Simulation summary

According to DFT-PBE, GaCuO₂ (R3m, #160) (under 1.5 GPa pressure) has a relative change in volume ΔV/V0 of -1.572 %.
At the DFT-PBE level, BaSrZr2S6 (P-6m2) (at 2 GPa) shows a relative change in volume ΔV/V0 of -4.203 %.
According to DFT-PBE, TiZrN₂ (R3̄m, #166) (under 20 GPa pressure) has a relative change in volume ΔV/V0 of -6.579 %.
At the DFT (r2SCAN) level, Al₃InZn₂O₈ (R3̄m, #166) (under 8 GPa pressure) shows a relative change in volume ΔV/V0 of -3.810 %.
According to DFT (r2SCAN), Ti8Mo4CN3 (P-3m1) (at 16 GPa) has a relative change in volume ΔV/V0 of -6.654 %.
According to DFT (r2SCAN), Cd2Zn3S4Se (R3m) (at 0.5 GPa) has a relative change in volume ΔV/V0 of -0.724 %.
According to DFT-PBE, V₂Nb₂TaN₅ (R3m, #160) (under 2 GPa pressure) has a relative change in volume ΔV/V0 of -0.641 %.
At the DFT (r2SCAN) level, AlInSb₂ (P4̄m2, #115) (under 2 GPa pressure) shows a relative change in volume ΔV/V0 of -3.633 %.
At the r²SCAN+rVV10 level, PbCdSe₂ (P4mm, #99) (under 2 GPa pressure) shows a relative change in volume ΔV/V0 of -6.126 %.
At the DFT (r2SCAN) level, TaSbO₅ (I4mm, #107) (under 4 GPa pressure) shows a relative change in volume ΔV/V0 of -2.949 %.
According to DFT (LDA), CdAuSb (P4/nmm) (at 1 GPa) has a relative change in volume ΔV/V0 of -1.308 %.
At the PBE+D3(BJ) level, Zr2WMoS8 (P3m1) (at 3 GPa) shows a relative change in volume ΔV/V0 of -5.400 %.
At the DFT-PBEsol level, Fe₄Zr₃Sb₂ (P6̄2m, #189) (under 6 GPa pressure) shows a relative change in volume ΔV/V0 of -3.476 %.
According to DFT-PBE, 24R-SiC (under 16 GPa pressure) has a relative change in volume ΔV/V0 of -6.401 %.
According to DFT-PBEsol, In3Al3N2As4 (P3m1) (at 0.5 GPa) has a relative change in volume ΔV/V0 of -0.650 %.
At the rev-vdW-DF2 level, 2H-MoTe2 (P63/mmc) (at 1.5 GPa) shows a relative change in volume ΔV/V0 of -3.479 %.
According to DFT (r2SCAN), ZnCd₃SeTe₃ (R3m, #160) (under 1.5 GPa pressure) has a relative change in volume ΔV/V0 of -3.052 %.
According to DFT-PBE, TaSiC₂ (P6₃mc, #186) (under 9 GPa pressure) has a relative change in volume ΔV/V0 of -4.095 %.
According to PBE+D3(BJ), MoWS₂Se₂ (P6̄m2, #187) (under 6 GPa pressure) has a relative change in volume ΔV/V0 of -7.789 %.
According to DFT-PBEsol, Nb₂S₅ (I4/mmm, #139) (under 4 GPa pressure) has a relative change in volume ΔV/V0 of -8.211 %.
At the DFT-PBEsol level, TiCrAlC (P3m1) (at 2 GPa) shows a relative change in volume ΔV/V0 of -1.131 %.
At the DFT-PBE level, Zr₂CaBaO₆ (P4/mmm, #123) (under 5 GPa pressure) shows a relative change in volume ΔV/V0 of -3.027 %.
According to rVV10, Ge₂Ga₂Te₅ (P3̄m1, #164) (under 3 GPa pressure) has a relative change in volume ΔV/V0 of -6.769 %.
According to PBE+D3(BJ), ReWSSe₃ (P3m1, #156) (under 4 GPa pressure) has a relative change in volume ΔV/V0 of -6.519 %.